Formula, Case, Theory, Remark, Thermochemical onset at 0 K [eV]
gas-phase dissociative electron attachment e⁻ + B(OEt) → B⁻ + OEt, -, B2GP-PLYP-D3(BJ)//ωB97X-D3(BJ), not checked against measurements; a structure keeps a stray imaginary mode, 5.99
gas-phase dissociative ionization e⁻ + BCl(NMe3) → B(NMe3)⁺ + Cl + 2 e⁻, -, PBE0-D3(BJ)//ωB97X-D3(BJ), not checked against measurements, 10.13
electron-impact cracking of GaCl2(OH) gas to GaCl(OH)⁺ + Cl + 2e⁻, -, r²SCAN-D4//ωB97X-D3(BJ), not checked against measurements, 12.24
gas-phase dissociative ionization e⁻ + AsMe2(SMe) → AsMe2⁺ + SMe + 2 e⁻, -, ωB97M-V//ωB97X-D3(BJ), not checked against measurements, 10.35
electron-impact ion-pair formation from gas-phase Fe(C4H6)(CO)3 producing Fe(C4H6)(CO)2⁻ and CO⁺, ligand: butadiene, PBE0-D3(BJ)//ωB97X-D3(BJ), not checked against measurements; the double hybrid and the other functionals disagree, 14.09
the gas-phase dissociative ionization e⁻ + Zr(NEtMe)3 → Zr(NEtMe)2⁺ (rearranged) + NEtMe + 2 e⁻, -, B2GP-PLYP-D3(BJ)//ωB97X-D3(BJ), not checked against measurements, 8.90
gas-phase dissociative ionization e⁻ + SnH3(OMe) → SnH3⁺ + OCH3 + 2 e⁻, -, ωB97M-V//ωB97X-D3(BJ), not checked against measurements, 10.78
gas-phase dissociative ionization e⁻ + W(CO)4(SMe2) → W(CO)3(SMe2)⁺ + CO + 2 e⁻, -, ωB97M-V//ωB97X-D3(BJ), not checked against measurements; far from the other functionals, 8.76